PET-OMAD-S (machine-learned potential) gives GeSn₄C [P3m1] a lowest optical phonon at the zone centre (negative if imaginary) of 27.01 cm⁻¹.

DFT (PBE) predicts that NiPtAu₂ [P-6m2] has a density of states within about 0.2 eV of the Fermi level of 1.046 states/eV per atom, a mean Fermi velocity of 3.328 10⁵ m/s, a spin polarisation near the Fermi level of -53.06 % and a largest spin moment on one atom of 0.405 μB.

PBE0 gives A-type yttrium(III) oxide a computed band gap of 6.5 eV. In experiments on Y2O3 (Ia-3), the band gap is 5.6 eV (approximate).

r2SCAN+D3(BJ) predicts that ordered Mg₀.₄Zn₀.₆O [Imm2] (ε_biax = -0.75% in the (001) plane) has an electron effective mass of 0.28 electron masses.

DFT (PBE) predicts that PdNiZn₂ [Pmmm] (+3.6% shear, axes [100] and [001]) has a lowest optical phonon at the zone centre (negative if imaginary) of 123.5 cm⁻¹.

DFT (r2SCAN) predicts that TaInS2 [P-6m2] has a computed band gap of 0.0 eV.

DFT (PBE) predicts that CaF2-type cobalt disilicide (+4.5% shear, axes [110] and [001]) has a density of states within about 0.2 eV of the Fermi level of 0.358 states/eV per atom, a mean Fermi velocity of 7.119 10⁵ m/s, an energy relative to the unstrained cell of 7.474 meV/atom and a shear stress of 3.973 GPa.

DFT (PBE) predicts that Li₂TaPO₆ [P4/m] has a shear modulus (Hill average) of 132.1 GPa, a Young's modulus (Hill average) of 318.9 GPa, an elastic constant C11 of 329.2 GPa, an elastic constant C12 of 130.9 GPa and an elastic constant C13 of 73.00 GPa.

rVV10 predicts that MoSn₄S₁₀ [P-3m1] has a volume of 23 Å³ per atom.

PET-OMAD-S (machine-learned potential) predicts that ordered Si₀.₅Ge₀.₁₂₅Sn₀.₃₇₅ [Cmm2] ((001)-plane biaxial strain: +1.6%, cell clamped out of plane) has an energy relative to the unstrained cell of 5.386 meV/atom and a mean in-plane stress, positive in tension of 2.055 GPa.

DFT (PBEsol) gives NiAl (nickel monoaluminide) [R-3m] (at the lattice parameters of PtAl) a magnetic moment of 0.0 μB per atom.

DFT (PBEsol) gives Au₃InBi [P2/m] a formation energy of -0.1 eV per atom.

DFT (PBEsol) predicts that TaW₃Ag [Cm] (remark: doubtful: the average over energy may be far from the value at the Fermi level itself, and can even change the other way) has a density of states within about 0.2 eV of the Fermi level of 0.633 states/eV per atom.

DFT (PBEsol) predicts that WNbSi₂ [Pmc2₁] has a density of states within about 0.2 eV of the Fermi level of 0.666 states/eV per atom.

rigid-ion Morse (force field) predicts that MnTiO₃ (manganese(II) titanate) [R3c] (ε_biax = +1.5% in the (0001) plane) has an energy relative to the unstrained cell of 5.379 meV/atom and a mean in-plane stress, positive in tension of 5.255 GPa.

TASK gives ordered WS₁.₇₅Se₀.₂₅ [P3m1] a computed smallest direct gap of 1.506 eV.

DFT-LDA predicts that GaB5N4P2 [Amm2] has a computed band gap of 0.3 eV.

GW (G₀W₀@PBE) predicts that ScYAl2O6 [P-3m1] has a computed band gap of 5.8 eV.

HSEsol gives ordered PbSe₀.₂₅Te₀.₇₅ [P3m1] a computed smallest direct gap of 1.435 eV.

DFT (PBE) gives TiAlNb5Ru7 [Amm2] a volume of 15 Å³ per atom.

PBE+D3(BJ) gives In3SbSe3Te3 [Pm] a density of 6.484 g/cm³, a mean distance to the nearest neighbour of 2.801 Å, a lattice constant a of 7.119 Å, a lattice constant b of 4.143 Å, a lattice constant c of 9.742 Å and a β of the conventional cell of 104.5 °.

DFT (PBE) predicts that Na2HgO2 [I4/mmm] (+2.4% biaxial strain in the (001) plane, other dimensions held) has a mean distance to the nearest neighbour of 2.150 Å, a shortest distance from Hg to its first shell of neighbours of 2.012 Å and a longest distance from Hg to its first shell of neighbours of 2.012 Å.

DFT (PBEsol) predicts that HfTi2GeO8 [Pmmm] has a formation energy of -2.8 eV per atom.

SevenNet-0 (machine-learned potential) gives LiSbSe₂ [R-3m] a shear modulus (Hill average) of 16.84 GPa, a Young's modulus (Hill average) of 44.00 GPa, an elastic constant C11 of 67.38 GPa, an elastic constant C12 of 29.69 GPa, an elastic constant C13 of 25.87 GPa and an elastic constant C33 of 49.18 GPa.